Within r2SCAN meta-GGA, Ba2CdAs2 in Cmc21 is found to have a refractive indices for light polarised (along a) of 3.106, a refractive indices for light polarised (along b) of 3.046 and a refractive indices for light polarised (along c) of 3.062.
Within r2SCAN meta-GGA, orthorhombic strontium aluminate in #40 (remark: has imaginary modes) is found to have a most imaginary phonon frequency of -22 cm-1, a highest phonon frequency of 949 cm-1 and a highest longitudinal phonon frequency at gamma of 949 cm-1.
orthorhombic NaZnSiO3(OH) in #19 was studied in r2SCAN meta-GGA, where its static dielectric constant equals 6.9.
tetragonal RbCuMnTe<sub>2</sub> in #119 (T = 300 K) was studied in r2SCAN+rVV10, where its frequency below which heat is carried (50%) equals 32 cm-1 and its frequency below which heat is carried (90%) equals 66 cm-1.